PBEsol on rescaled r²SCAN geometries run on cubic BaF2 (barium difluoride) (Fm-3m), cleavage along the (110) plane, C1 (fluorite) structure, split between adjacent atomic planes spaced 2.19 Å, Ba and F in the top layer of each half (remark: not checked against measurements) finished: Griffith work of fracture after relaxation in a 1×1 in-plane cell (both fracture surfaces together) = 0.905 J m⁻², rigid W_sep (both faces together, unrelaxed) = 1.063 J m⁻², peak cohesive stress in unrelaxed cleavage, approximated by the stress at r2SCAN's peak-stress opening = 7.14 GPa
ωB97X-D3(BJ) run on gaseous InMe3(PH3), name: trimethyl(phosphine)indium finished: Hirshfeld partial charge on indium = 0.46 e, sum of Hirshfeld atomic charges within each CH3 ligand = -0.23 e, Hirshfeld charge on PH3 = 0.22 e
transition-state theory on rev-vdW-DF2//r²SCAN+rVV10 run on α-cristobalite SiO2(101) surface with a single-silanol density of 4.9 nm⁻², reaction O-SiMe3* + N2O → O-SiMe2(OMe)* + N2 (oxidant's insertion; following O-H* + SiMe3(NMe2) → O-SiMe3* + HNMe2; the grafted Si is bonded to one O of the surface), surface cell area 1.63 nm² (remark: not checked against measurements) finished: log10 of the rate in s⁻¹ per unoccupied site for gas-phase reactant at 1 Torr crossing the barrier at 100 °C = -28.3, log10 of the rate in s⁻¹ per unoccupied site for gas-phase reactant at 1 Torr crossing the barrier at 200 °C = -21.9, log10 of the rate in s⁻¹ per unoccupied site for gas-phase reactant at 1 Torr crossing the barrier at 300 °C = -17.7, log10 of the rate in s⁻¹ per unoccupied site for gas-phase reactant at 1 Torr crossing the barrier at 400 °C = -14.7, log10(k/s⁻¹) from the adsorbed state at 100 °C = -21.0, log10(k/s⁻¹) from the adsorbed state at 200 °C = -14.0
PBE0-D3(BJ) on r²SCAN+rVV10 geometries run on a-SiCN:H (39 at.% H, Si36N22C28H54), reaction Si-CH3 + H2 → Si-H + CH4 of one molecule with one Si-CH3 bond, for one 1.87 Å Si–C bond selected for low transition-state energy, attacked Si coordinated by 2 N and 2 C, leaving C by 3 H and 1 Si, at 109°, 110° and 114° to the breaking bond (remark: barely checked against measurements; the glass is a bond-switching model; other bonds change too; probably about 0.2 eV too low, to judge by coupled cluster on molecules) finished: TS energy (relative to the isolated molecule and bare glass) = 2.56 eV, reaction barrier measured from the molecule's most stable state beside the bond = 2.68 eV